Compound & Space group & Theory & Result & experimental value \\
\hline
hexagonal AlSe (aluminium monoselenide) & P63/mmc & HSE & calculated smallest direct gap 2.96 eV; calculated energy gap including spin-orbit interaction 1.79 eV & - \\
tetragonal U2Cu2As3O & P4/nmm & r²SCAN & Fermi-level density of states g(EF) in the presence of SOC 0.40 per eV per atom & - \\
MgSO4 & F-43m & r2SCAN shifted to the HSE06 gap & zero-frequency electronic refractive index 1.37; ε∞ 1.86; index of refraction at 589 nm 1.37; Abbe number Vd 81; energy at which direct absorption first reaches 1 per micrometre 8.67 eV; calculated absorption onset relative to the band gap 1.62 eV & MgSO4 (phase not stated): refractive index 1.56 (293 K) \\
BaIn3Ge & I4mm & r²SCAN & ε″ (interband, 3 eV) 13; ε″ (interband, 5 eV) 5.0 & - \\
Nb3TeBr4Cl3 & P3m1 & r2SCAN+rVV10 & n-type DOS effective mass 5.5 m_0; electron effective density of states (Nc) at 300 K 3.2e+20 cm⁻³; CB1–CB2 separation 0.63 eV; effective mass (holes) 9.1 m_0; hole DOS effective mass 11 m_0; effective DOS Nv (T = 300 K) 9.3e+20 cm⁻³ & - \\
monoclinic Dy2Cr2C3 & C2/m & r²SCAN & elastic stiffness C11 257 GPa; elastic stiffness C12 96.2 GPa; elastic stiffness C13 105 GPa; elastic stiffness C22 258 GPa; elastic stiffness C23 106 GPa; elastic stiffness C33 290 GPa & - \\
triclinic Mg2Zn4Ga3 & P-1 & r²SCAN & ħω_p 6.70 eV; r.m.s. Fermi speed 10.4 ×10⁵ m/s; figure of merit ρ0λ 12.2 ×10⁻¹⁶ Ω m²; ħω_p,min 5.85 eV; largest intraband plasma frequency 7.28 eV; resistivity–mean free path product along the best axis 10.7 ×10⁻¹⁶ Ω m² & - \\
orthorhombic Nb2NiSi2 & Immm & r²SCAN & reflectance (λ = 450 nm) 49 %; reflectance (λ = 550 nm) 48 %; reflectance (λ = 633 nm) 50 %; reflectance (λ = 650 nm) 51 % & - \\
Rh3PdSi2 & Pmc21 & r²SCAN & EFG tensor eigenvalue Vzz for Pd -0.97 ×10²¹ V/m²; asymmetry parameter η of the Pd EFG tensor 0.13; magnitude of the Pd quadrupole coupling constant 15.5 MHz; highest-frequency Pd NQR line 4.62 MHz & - \\
monoclinic C22H17P & P21 & r2SCAN+rVV10 & effective mass of electrons 2.30 m_0 & - \\
orthorhombic Fe2Ni3 & Fdd2 & r²SCAN & Fe local moment 3.07 μB & - \\
Y4PdTeSe2 & P2/m & r2SCAN+rVV10 & partial DOS of Y 4d states at EF per eV and Y atom 0.86; partial DOS of Pd 4d states at EF per eV and Pd atom 0.10; partial DOS of Te 5s states at EF per eV and Te atom 0.006; partial DOS of Te 5p states at EF per eV and Te atom 0.090; partial DOS of Se 4p states at EF per eV and Se atom 0.081 & - \\